Simulation summary

Formula, Case, Method, Remark, Result
Si(110)–SiO₂ interface, Si atom (bonded to 3 Si at 2.34 to 2.38 Å and 1 Sb at 2.62 Å; bonded to the added Sb; 1.0 Å into the Si from the interface) at a Si dangling bond (backed by two O and one Si) with Sb in place of the Si (charge 0; 1.7 Å into the amorphous SiO2 from the interface) in a stack, HSE06 ΔSCF, atoms' shifts narrowly missed their lab check; one small model of the interface; the frozen core made Si's shifts 12% too large in test molecules, Si 2p core-level shift (CLS) referenced to the same atom in the defect-free cell -0.01 eV
In-Zn-O in the amorphous phase (In:Zn at. ratio 1:3), "Zn atom (bonded to 4 O; 2.68 Å from the defect) at an O vacancy holding two H (charge 0; as two H on metals; the missing O was bonded to 4 Zn; nearest metals Zn at 1.7 Å, Zn at 2.0 Å, Zn at 2.5 Å, Zn at 3.1 Å and Zn at 3.4 Å)", HSE06 on r2SCAN geometries, such values missed their lab check; a learned potential made the glass; includes a lasting rearrangement of the glass, C_Q (e²qQ/h) of ⁶⁷Zn -20.3 MHz